Computed values

Compound; Space group; Method; Result
Pb4SeBr6; Imm2; r2SCAN shifted to the HSE06 gap + spin-orbit coupling; "index of refraction along a at a wavelength of 589 nm 2.93; RI at 589 nm (along b) 2.84; index of refraction for c-polarized light (589 nm) 2.88"
NaCuHfS₃; Cmcm, No. 63; r²SCAN; "principal component of the electric field gradient at the sodium site 0.26 ×10²¹ V/m²; EFG asymmetry parameter η at the Na site 0.14; unsigned quadrupole coupling constant (QCC) of Na 0.661 MHz; highest pure quadrupole resonance frequency of sodium 0.331 MHz; principal component of the electric field gradient at the copper site -0.64 ×10²¹ V/m²; EFG asymmetry parameter η at the Cu site 0.21"
K₂DyBiSe₄; P2/m, No. 10; r2SCAN+rVV10; electron effective mass 0.38 m_e
Li2LaNpO2Se2; P4mm; r²SCAN; electron effective mass 0.55 m_e
Ti₃Te₅; P1̄, No. 2; r2SCAN+rVV10; "orbital-resolved DOS at EF for Ti 3d (eV⁻¹ per Ti atom) 1.04; orbital-resolved DOS at EF for Te 5s (eV⁻¹ per Te atom) 0.006; orbital-resolved DOS at EF for Te 5p (eV⁻¹ per Te atom) 0.11"
Na₄Mn₃PaSe₈; R3̄m, No. 166; r²SCAN; "principal component of the electric field gradient at the manganese site -1.72 ×10²¹ V/m²; EFG asymmetry parameter η at the Mn site 0.06; unsigned quadrupole coupling constant (QCC) of Mn 13.7 MHz; highest pure quadrupole resonance frequency of manganese 4.12 MHz"
NiPa₂O₆; Pnnm, No. 58; r2SCAN+U; formation energy -3.27 eV atom⁻¹
Zr₄RhPd; P4/mcc, No. 124; r²SCAN; "Im ε_inter at ħω = 0.5 eV 111; Im ε_inter at ħω = 0.75 eV 72; Im ε_inter at ħω = 1 eV 47; Im ε_inter at ħω = 1.25 eV 39; Im ε_inter at ħω = 1.5 eV 34; Im ε_inter at ħω = 2 eV 23"
Pd₇Pt₂; P3̄1m, No. 162; r²SCAN; "magnetisation μ0M 0.31 T; spin polarization at EF -47 %"
Sc₃Pt₄Zn; P4/mmm, No. 123; r²SCAN; "principal component of the electric field gradient at the zinc site 1.11 ×10²¹ V/m²; EFG asymmetry parameter η at the Zn site 0.00; unsigned quadrupole coupling constant (QCC) of Zn 3.28 MHz; highest pure quadrupole resonance frequency of zinc 0.983 MHz"
Sr₂Zn₂In; C2/c, No. 15; r²SCAN; "unsigned quadrupole coupling constant (QCC) of Zn 7.07 MHz; highest pure quadrupole resonance frequency of zinc 2.04 MHz; principal component of the electric field gradient at the indium site -1.03 ×10²¹ V/m²; EFG asymmetry parameter η at the In site 0.00; unsigned quadrupole coupling constant (QCC) of In 19.2 MHz; highest pure quadrupole resonance frequency of indium 3.20 MHz"
La3Hf2O4N3; Imm2; r²SCAN; atomic volume 15.1 Å3/atom